We ran HSE06 on r2SCAN geometries on an O atom (bonded to 1 Ga and 2 Zn; 2.54 Å from the defect) at an O vacancy with one H 2.2 Å away (charge -1; as H on metal; the missing O was bonded to 2 Ga and 2 Zn; the metals nearest to the vacant site are Ga at 1.4 Å, Ga at 1.6 Å, Zn at 2.1 Å, Zn at 2.6 Å and Zn at 2.7 Å) in amorphous ternary oxide containing gallium and zinc in a mole ratio of 1 to 1 (remark: such values missed their lab check; a learned potential made the glass; metals trap two of the electrons) and found that its oxygen-17 quadrupolar coupling C_Q is 5.37 MHz.

We ran LAK on r2SCAN geometries on an O atom (bonded to 2 Ga and 1 Zn; 1.89 Å from the defect) at interstitial H (charge +1; as a hydroxyl; nearest metals Zn at 2.3 Å, Zn at 2.4 Å, Ga at 2.5 Å, Zn at 2.5 Å and Zn at 2.5 Å) in amorphous ternary oxide containing gallium and zinc in a mole ratio of 1 to 2 (remark: such values missed their lab check; a learned potential made the glass) and found that its oxygen-17 quadrupolar coupling C_Q is 5.03 MHz.

When an O atom (bonded to 2 In and 2 Ga; to 2 In and 1 Ga without the defect; 2.57 Å from the defect) at an O vacancy (charge 0; the missing O was bonded to 1 In and 3 Ga; nearest metals Ga at 1.6 Å, Ga at 1.7 Å, Ga at 2.3 Å, In at 2.7 Å and Ga at 3.2 Å) in amorphous ternary oxide containing indium and gallium in a mole ratio of 1 to 2 is calculated with LAK on r2SCAN geometries (remark: such values missed their lab check; a learned potential made the glass), the oxygen-17 quadrupolar coupling C_Q is -2.82 MHz.

When an O atom (bonded to 3 In and 1 Ga at 1.85 to 2.60 Å) in amorphous ternary oxide containing indium and gallium in a mole ratio of 3 to 1 (defect-free, quenched sample 5) is calculated with HSE06 on r2SCAN geometries (remark: such values missed their lab check; a learned potential made the glass), the oxygen-17 quadrupolar coupling C_Q is 4.02 MHz.

When an O atom (bonded to 3 Ga; 3.75 Å from the defect) at an O vacancy with one H 3.0 Å away (charge -1; as H on metal; the missing O was bonded to 3 Ga; the metals nearest to the vacant site are Ga at 1.5 Å, Ga at 1.8 Å, Ga at 2.3 Å, Ga at 3.2 Å and Ga at 3.5 Å) in amorphous Ga2O3 is calculated with HSE06 on r2SCAN geometries (remark: such values missed their lab check; a learned potential made the glass; metals trap two of the electrons), the oxygen-17 quadrupolar coupling C_Q is 5.40 MHz.

When an O atom (bonded to 1 In and 2 Ga; 3.22 Å from the defect) at interstitial H (charge -1; as a hydroxyl; nearest metals Ga at 2.5 Å, Ga at 2.5 Å, Ga at 2.6 Å, Ga at 2.6 Å and Ga at 2.9 Å) in amorphous ternary oxide containing indium and gallium in a mole ratio of 1 to 5 is calculated with LAK on r2SCAN geometries (remark: such values missed their lab check; a learned potential made the glass; metals trap two of the electrons, and in HSE06 such forms are almost never as stable as charge +1; includes a lasting rearrangement of the glass), the oxygen-17 quadrupolar coupling C_Q is 4.43 MHz.

We ran HSE06 on r2SCAN geometries on an O atom (bonded to 1 In and 3 Zn at 1.97 to 2.14 Å) in amorphous In-Ga-Zn oxide (In:Ga:Zn = 2:1:2) (defect-free, quenched sample 6) (remark: such values missed their lab check; a learned potential made the glass; the sign means little, as η is near 1) and found that its oxygen-17 quadrupolar coupling C_Q is 1.87 MHz.

When an O atom (bonded to 3 Ga and 1 Zn; 3.02 Å from the defect) at interstitial H (charge -1; as H on metal; nearest metals Ga at 1.6 Å, Ga at 2.7 Å, Ga at 3.2 Å, Ga at 3.2 Å and Zn at 3.4 Å) in amorphous ternary oxide containing gallium and zinc in a mole ratio of 5 to 1 is calculated with LAK on r2SCAN geometries (remark: such values missed their lab check; a learned potential made the glass; usually not the lowest form at this charge; includes a lasting rearrangement of the glass), the oxygen-17 quadrupolar coupling C_Q is 3.34 MHz.

We ran r2SCAN on an O atom (bonded to 3 In and 1 Ga at 2.05 to 2.53 Å) in amorphous ternary oxide containing indium and gallium in a mole ratio of 2 to 1 (defect-free, quenched sample 6) (remark: such values missed their lab check; a learned potential made the glass) and found that its oxygen-17 quadrupolar coupling C_Q is 4.17 MHz and its η<sub>Q</sub> is 0.47.

We ran HSE06 on r2SCAN geometries on an O atom (bonded to 1 In and 2 Zn; to 1 In and 3 Zn without the defect; 2.39 Å from the defect) at an O vacancy holding two H (charge +2; as one H on metal and a hydroxyl; the missing O was bonded to 1 In and 2 Zn; nearest metals Zn at 1.7 Å, In at 2.1 Å, Zn at 2.5 Å, In at 3.4 Å and In at 3.5 Å) in amorphous ternary oxide containing indium and zinc in a mole ratio of 2 to 1 (remark: such values missed their lab check; a learned potential made the glass) and found that its oxygen-17 quadrupolar coupling C_Q is 3.94 MHz.

We ran LAK on r2SCAN geometries on an O atom (bonded to 1 In and 3 Zn; 3.42 Å from the defect) at interstitial H (charge -1; as a hydroxyl; nearest metals Zn at 2.4 Å, Zn at 2.4 Å, In at 2.6 Å, Zn at 2.7 Å and In at 2.9 Å) in amorphous In-Zn oxide (In:Zn = 1:5) (remark: such values missed their lab check; a learned potential made the glass; it may ionize in a larger cell; metals trap two of the electrons, and in HSE06 such forms are almost never as stable as charge +1) and found that its oxygen-17 quadrupolar coupling C_Q is -2.59 MHz.

When an O atom (bonded to 1 In, 1 Ga and 1 Zn; 2.73 Å from the defect) at an O vacancy holding one H (charge +1; as H on metal; the missing O was bonded to 2 Ga and 1 Zn; nearest metals Ga at 1.7 Å, Zn at 2.2 Å, Ga at 2.9 Å, Ga at 3.0 Å and Zn at 3.3 Å) in amorphous 1:2:1 indium-gallium-zinc oxide is calculated with r2SCAN (remark: such values missed their lab check; a learned potential made the glass; includes a lasting rearrangement of the glass), the oxygen-17 quadrupolar coupling C_Q is 5.72 MHz and the η<sub>Q</sub> is 0.26.

When an O atom (bonded to 1 Ga and 2 Zn; to 1 Ga and 3 Zn without the defect; 3.67 Å from the defect) at interstitial H (charge +1; as a hydroxyl; nearest metals Zn at 2.4 Å, Zn at 2.4 Å, Zn at 2.5 Å, Zn at 2.6 Å and Zn at 2.8 Å) in amorphous ternary oxide containing gallium and zinc in a mole ratio of 1 to 5 is calculated with LAK on r2SCAN geometries (remark: such values missed their lab check; a learned potential made the glass; includes a lasting rearrangement of the glass; the sign means little, as η is near 1), the oxygen-17 quadrupolar coupling C_Q is -3.82 MHz.

When an O atom (bonded to 3 In and 1 Zn; 3.07 Å from the defect) at an O vacancy (charge 0; the missing O was bonded to 2 In and 1 Ga; nearest metals In at 1.5 Å, In at 1.8 Å, Ga at 2.2 Å, In at 3.6 Å and Ga at 3.7 Å) in amorphous 3:2:1 indium-gallium-zinc oxide is calculated with LAK on r2SCAN geometries (remark: such values missed their lab check; a learned potential made the glass; the structure isn't a minimum in HSE06), the oxygen-17 quadrupolar coupling C_Q is -3.08 MHz.

When an O atom (bonded to 3 In and 1 Zn; 2.90 Å from the defect) at interstitial H (charge +1; as a hydroxyl; nearest metals In at 2.5 Å, In at 2.6 Å, In at 2.6 Å, In at 2.7 Å and In at 3.2 Å) in amorphous 10:1:1 indium-gallium-zinc oxide is calculated with HSE06 on r2SCAN geometries (remark: such values missed their lab check; a learned potential made the glass), the oxygen-17 quadrupolar coupling C_Q is 2.61 MHz.

We ran HSE06 on r2SCAN geometries on an O atom (bonded to 1 In and 2 Ga; 2.84 Å from the defect) at an O vacancy holding one H (charge -1; as H on metal; the missing O was bonded to 1 In and 2 Ga; nearest metals Ga at 2.0 Å, Ga at 2.2 Å, In at 2.3 Å, In at 2.8 Å and In at 3.5 Å) in amorphous ternary oxide containing indium and gallium in a mole ratio of 1 to 1 (remark: such values missed their lab check; a learned potential made the glass; metals trap two of the electrons, and in HSE06 such forms are almost never as stable as charge +1; includes a lasting rearrangement of the glass) and found that its oxygen-17 quadrupolar coupling C_Q is 5.16 MHz.

We ran LAK on r2SCAN geometries on an O atom (bonded to 4 In; 2.78 Å from the defect) at an O vacancy holding two H (charge +2; as one H on metal and a hydroxyl; the missing O was bonded to 3 In; nearest metals In at 2.0 Å, In at 2.1 Å, In at 2.3 Å, Zn at 3.4 Å and In at 3.6 Å) in amorphous ternary oxide containing indium and zinc in a mole ratio of 5 to 1 (remark: such values missed their lab check; a learned potential made the glass) and found that its oxygen-17 quadrupolar coupling C_Q is -2.54 MHz.

We ran HSE06 on r2SCAN geometries on an O atom (bonded to 1 In and 3 Zn; 3.59 Å from the defect) at interstitial H (charge +1; as a hydroxyl; nearest metals In at 2.4 Å, Zn at 2.5 Å, In at 2.6 Å, In at 2.7 Å and In at 3.0 Å) in amorphous 5:1:6 indium-gallium-zinc oxide (remark: such values missed their lab check; a learned potential made the glass) and found that its oxygen-17 quadrupolar coupling C_Q is -2.71 MHz.

We ran r2SCAN on an O atom (bonded to 1 In and 3 Zn at 1.98 to 2.27 Å) in amorphous ternary oxide containing indium and zinc in a mole ratio of 1 to 3 (defect-free, quenched sample 5) (remark: such values missed their lab check; a learned potential made the glass) and found that its oxygen-17 quadrupolar coupling C_Q is -2.23 MHz and its η<sub>Q</sub> is 0.17.

We ran LAK on r2SCAN geometries on an O atom (neighbours Ga at 1.91 Å (which has 3 O), Ga at 1.99 Å (5 O), Zn at 2.02 Å (4 O), In at 2.29 Å (5 O); 2.67 Å from the defect) at an O vacancy holding one H (charge -1; as H on metal; the missing O was bonded to 2 In, 1 Ga and 1 Zn; nearest metals In at 2.1 Å, Zn at 2.1 Å, Ga at 2.3 Å, In at 2.9 Å and Ga at 3.4 Å) in amorphous In-Ga-Zn oxide (In:Ga:Zn = 2:3:1) (remark: such values missed their lab check; a learned potential made the glass; it may ionize in a larger cell; metals trap two of the electrons, and in HSE06 such forms are almost never as stable as charge +1) and found that its oxygen-17 quadrupolar coupling C_Q is -3.16 MHz and its η<sub>Q</sub> is 0.54.

When an O atom (bonded to 3 In at 2.09 to 2.16 Å) (the lower in coupling of 2 such) in amorphous In2O3 (defect-free, quenched sample 7) is calculated with r2SCAN (remark: such values missed their lab check; a learned potential made the glass; the sign means little, as η is near 1), the oxygen-17 quadrupolar coupling C_Q is -3.20 MHz and the η<sub>Q</sub> is 1.

We ran r2SCAN on an O atom (neighbours Zn at 1.88 Å (which has 4 O), Zn at 1.88 Å (4 O), Zn at 1.94 Å (4 O); 3.63 Å from the defect) at an O vacancy with one H 4.8 Å away (charge -1; as H on metal; the missing O was bonded to 1 In and 2 Zn; the metals nearest to the vacant site are In at 1.4 Å, Zn at 2.0 Å, Zn at 2.5 Å, Zn at 3.1 Å and Zn at 3.3 Å) in amorphous In-Ga-Zn oxide (In:Ga:Zn = 1:1:2) (remark: such values missed their lab check; a learned potential made the glass; metals trap two of the electrons, and in HSE06 such forms are almost never as stable as charge +1) and found that its oxygen-17 quadrupolar coupling C_Q is 4.77 MHz and its η<sub>Q</sub> is 0.57.

We ran HSE06 on r2SCAN geometries on an O atom (bonded to 3 Ga; 2.74 Å from the defect) at an O vacancy (charge +2; the missing O was bonded to 3 Ga; nearest metals Ga at 2.3 Å, Ga at 2.4 Å, Ga at 2.7 Å, Zn at 2.9 Å and Ga at 3.1 Å) in amorphous ternary oxide containing gallium and zinc in a mole ratio of 2 to 1 (remark: such values missed their lab check; a learned potential made the glass; includes a lasting rearrangement of the glass) and found that its oxygen-17 quadrupolar coupling C_Q is 5.85 MHz.

We ran HSE06 on r2SCAN geometries on an O atom (bonded to 1 In, 1 Ga and 2 Zn; 3.62 Å from the defect) at interstitial H (charge +1; as a hydroxyl; nearest metals Zn at 2.3 Å, Zn at 2.4 Å, Zn at 2.6 Å, In at 2.8 Å and Zn at 3.0 Å) in amorphous 5:1:3 indium-gallium-zinc oxide (remark: such values missed their lab check; a learned potential made the glass) and found that its oxygen-17 quadrupolar coupling C_Q is -4.12 MHz.